According to r²SCAN+U+rVV10, rhombohedral calcium nickel oxide (Ca₃Ni₂O₆) (R3̄c, #167) (remark: the magnetic order is undecided) has a largest atom-resolved magnetic moment of 1.68 μ_B, a Js of 0.19 T and a ferromagnetic stabilization energy relative to the lowest competing magnetic order of -1 meV per magnetic atom. According to r2SCAN meta-GGA, the monoclinic Mg₁₅Se₁₁Te₄ (102) surface (P2₁, #4) (remark: perhaps lowered by a distortion) has a surface energy per unit area of 0.46 J/m². According to r2SCAN meta-GGA, the cubic C₃NTi₃V (100) surface (Pm3̄m, #221) has a surface energy per unit area of 1.55 J/m². At the r²SCAN+rVV10, against HSE06's band edges level, interstitial H in BAs (P63mc) shows a deepest defect level measured from the nearest band edge of 0.92 eV, a position of the defect's donor level below E_CBM of 1.26 eV, an acceptor transition level relative to the valence band maximum of 0.92 eV and a formation energy of interstitial H⁺ with the Fermi level at the valence band maximum of 2.44 eV. According to r²SCAN+rVV10, MgHgTe2 (P-4m2) has a bulk modulus B0 of 41 GPa. At the r2SCAN meta-GGA level, a neutral Y monovacancy in tetragonal yttrium osmium beryllium silicide (Y₂Os₃BeSi₄) (P4̄m2, #115) shows a ΔM_tot per vacancy of 0.00 μ_B. At the RPBE level, the (100) surface of LuScCu4 (F-43m) shows a RPBE-calculated carbon adsorption energy ΔE_C* of 2.15 eV. According to r2SCAN meta-GGA, the orthorhombic Cu₃MnRb₆S₈Se₄Ta₂ (031) surface (Fddd, #70) has a surface energy per unit area of 0.16 J/m². According to r2SCAN meta-GGA, hexagonal molybdenum nitride (Mo₁₃N₂₄) (P6̄m2, #187) has a formation energy per atom of -0.41 eV/atom. According to HSE06 hybrid DFT, MgBeSi2As4 (I-4) has a calculated smallest direct gap of 1.78 eV, a calculated Eg (with SOC) of 1.68 eV, a mass density of 3.82 g cm⁻³ and an energy relative to the most stable decomposition products of 49 meV per atom. At the r2SCAN meta-GGA level, hexagonal SrZn₅ intermetallic (P6/mmm, #191) (elements: metals) shows a minimum swap energy ΔE_swap over pairs of unlike atoms of 2.87 eV. According to r2SCAN meta-GGA, tetragonal Mn₂AgAl intermetallic (P4/mmm, #123) has a formation energy per atom of -0.10 eV/atom. According to r²SCAN+D4, a (0001)-oriented surface of trigonal scandium diiodide (ScI₂) (P3̄m1, #164) has a surface energy per unit area of 0.09 J/m². According to r²SCAN+rVV10, rhombohedral GePdTe₃ (R3̄m, #166) (NM calculation) has a volume of 25.9 Å³ per atom. At the r2SCAN meta-GGA level, a (130)-oriented surface of orthorhombic yttrium gallium sulfide (Y₃GaS₂) (Immm, #71) shows a surface energy per unit area of 0.84 J/m². At the r2SCAN meta-GGA level, triclinic Co₅Ni₂Pt₅ intermetallic (P1̄, #2) shows a bulk modulus B0 of 215 GPa.